Simulation summary

Crystal	Symmetry	System	Functional	Remark	Result
Au1 Cl1 O2 Sr2	R-3m	on the lattice of Sr2AuO2Br	r2SCAN+D3(BJ)	without LO-TO splitting	highest phonon wavenumber at q = 0 (without LO–TO splitting) 586 cm^-1
Ge1 Pd3 Sr2	R-3m	-	HSE06	-	elastic constant C33 144.6 GPa; elastic constant C44 11.52 GPa; isotropic Poisson ratio (VRH) 0.364; longitudinal wave velocity of the polycrystalline aggregate 3.774 km s⁻¹; polycrystalline shear wave velocity 1.746 km s⁻¹; Debye temperature from elastic constants 213.8 K
ordered CuSn0.5Ge0.5Te2	Fmm2	on the lattice of Na2SnGeTe4	HSE06	doubtful	theoretical smallest valence-to-conduction band gap at the same k-point 0.492 eV
orthorhombic Ag3Sn	-	-	r²SCAN	-	DOS near EF (about ±0.2 eV) 0.270 states/eV per atom